| compound | space group | case | functional | remark | result |
|---|---|---|---|---|---|
| 4H-silicon carbide | No. 186 | $\mathrm{Vac_{C}}$–$\mathrm{Si_{C}}$ pair, one C(h) and one C(k) site, total magnetic moment 1 μB in charge state +1 and 0 μB in charge state 0, metastable configuration for charge +1 | hybrid DFT (HSE06) | such values missed their lab check | E(q = +1, R$_{eq}$ of q = 0) − E(q = +1, R$_{eq}$ of q = +1) 0.55 eV; Huang–Rhys factor in charge state +1, starting from the geometry of charge state 0 14; effective mode energy in charge state +1, one-dimensional +1/0 configuration coordinate 34 meV; E(q = 0, R$_{eq}$ of q = +1) − E(q = 0, R$_{eq}$ of q = 0) 0.58 eV; Huang–Rhys factor in charge state 0, starting from the geometry of charge state +1 14; effective mode energy in charge state 0, one-dimensional +1/0 configuration coordinate 38 meV |
| second transition state for Hf–O bond cleavage in the HfO$_2$ cluster model HfF$_3$-OHf(OH)$_3$ by HF and H$_3$O⁺ in aqueous solution | - | 3 further explicit waters, etchant at 1 mol/L, its parts already together, a path on which the metal first binds the new group; at this point: Hf-O breaks | B3LYP-D4/C-PCM | - | Hf–O distance to the leaving group 2.902 Å; absolute value of the imaginary frequency 92 cm⁻¹ |
| gaseous IrMe | - | name: methyliridium | binary-encounter-Bethe (BEB) theory on G0W0 levels//ωB97X-D3(BJ) | not checked against measurements | 50 eV total electron ionisation (EI) cross-section 10.9 Å²; 70 eV total electron ionisation (EI) cross-section 11.1 Å²; 100 eV total electron ionisation (EI) cross-section 10.6 Å²; 200 eV total electron ionisation (EI) cross-section 8.31 Å²; 500 eV total electron ionisation (EI) cross-section 4.85 Å²; 1000 eV total electron ionisation (EI) cross-section 2.93 Å² |
| bare Au(111) | - | surface Au atom (bonded to 9 Au, and to Si of the adsorbate; 0.1 Å above the adsorbate-free surface's top heavy atom) beside the adsorbed product of the step SiH4 → SiH3* + H*, coverage 0.86 per nm² | RPBE ΔSCF on r2SCAN+rVV10 geometries | its lab check passed, but had no case like this; the real surface's full reconstruction is left out; the product may have lower forms | Au 4f7/2 binding energy (referenced to the Fermi level, calibrated to one measured line) 84.23 eV; ΔE$_B$(Au 4f7/2) relative to the substrate line 0.29 eV |
| zinc-blende GaAs | F-43m | vacancy of Ga next to interstitial H, net spin 1 μB at charge -1 and 0 μB at charge -2 | DFT (r2SCAN) | such barriers missed their lab check, and real ones can be far lower | ΔE$_b$ for electron capture, q = -1 (classical, from potential energy curves along the configuration coordinate) 0.42 eV; electron capture barrier from Marcus theory (initial charge state -1) 0.81 eV; activation barrier for capture of a hole at charge -2, Marcus model 0.18 eV |
| gas-phase abstraction Ti(CH3)2Cp2 + O → Ti(CH2)(CH3)Cp2 + OH | - | - | ωB97X-D3(BJ) | - | entropy of activation at 298 K and 1 bar relative to the separated reactants on the triplet path -118.3 J/(mol K); change in zero-point energy on going from the free reactants to the triplet transition state -11.9 kJ/mol |
| the reaction 6 AlH3(N(CH3)3)(g) + 1/3 Ru3(CO)12(g) → RuAl6(s) + 6 N(CH3)3(g) + 4 CO(g) + 9 H2(g) | - | - | r2SCAN+rVV10//rev-vdW-DF2 | this method missed its lab check, putting depositions too far uphill | reaction energy from total electronic energies 1.26 eV; ΔG$_{rxn}$ (200 °C, each gas at 1 bar) -6.94 eV; ΔG$_{rxn}$ (300 °C, each gas at 1 bar) -8.51 eV; ΔG$_{rxn}$ (400 °C, each gas at 1 bar) -10.10 eV |
| the gas-phase ion-pair formation e⁻ + Co(CO)2(NO)(PH3) → Co(CO)2(PH3)⁺ + NO⁻ + e⁻ | - | - | CCSD(T)//ωB97X-D3(BJ) | not checked against measurements; some of this molecule's thresholds have a large triples correction | minimum energy thermochemically required for the reaction at 0 K 8.93 eV |
| m-hafnium oxide | - | $\mathrm{Sr_{Hf}}$–$\mathrm{S_{O}}$ pair, lowest-energy structure taken separately for each charge | hybrid DFT (HSE06) | not checked against measurements | ΔE$_{form}$ at ε$_{vol}$ = -1.5% (hydrostatic), q = +2, E$_F$ at VBM 333 meV; ΔE$_{form}$ at ε$_{vol}$ = +1.5% (hydrostatic), q = +2, E$_F$ at VBM -355 meV; formation energy at -2% (001) biaxial strain relative to the unstrained crystal, charge state +2, Fermi level at the valence band maximum 656 meV; formation energy at +2% (001) biaxial strain relative to the unstrained crystal, charge state +2, Fermi level at the valence band maximum -814 meV; ΔE$_f$ (q = +2, E$_F$ = E$_{VBM}$) at -1% strain under uniaxial stress along [100] 118 meV; ΔE$_f$ (q = +2, E$_F$ = E$_{VBM}$) at +1% strain under uniaxial stress along [100] -125 meV |
| iridium (Ir) | No. 225 | Ir-site V impurity at the 60° dislocation (b = 1/2⟨110⟩), b = 1/2⟨110⟩, ξ ∥ ⟨110⟩, (111) glide plane, defect repeated periodically every 8.1 Å along the line | r2SCAN on PBEsol geometries | this method missed its lab check in other metals | defect–dislocation interaction energy, with attraction counted as positive 0.25 eV |
| pristine β-Si$_3$N$_4$(0001) | - | Si atom (in SiH3; bonded to 3 H, and to N of the surface) of reacted Si2H6 (split into SiH2 (on N and Si), H (on Si) and SiH3 (on N and Si)), areal coverage of 0.67 per square nanometer | HSE06 ΔSCF on r2SCAN+rVV10 geometries | its lab check passed, but had no case like this; the surface is metastable, as it has a lower form; other products may be lower | Si 2p3/2 binding energy (referenced to the vacuum level of the adsorbate-free surface, calibrated to one measured line) 107.53 eV; ΔE$_B$(Si 2p3/2) relative to the substrate line 0.72 eV |
| the aqueous reaction SiHF3 + S(O)2(OH)(OOH) → H2SO4 + SiF3(OH) | - | undissociated molecules at 1 mol/L in pure water, no explicit solvent | r2SCAN-D4/SMD//B3LYP-D4 | checked against only a few measurements | Gibbs free energy change for the reaction at 25 °C -456.9 kJ/mol |